First-principles data

- rhombohedral Au3KNa2P2 (R-3m): HLE17 (remark: doubtful) orientationally averaged effective hole mass (harmonic average) 0.606 mₑ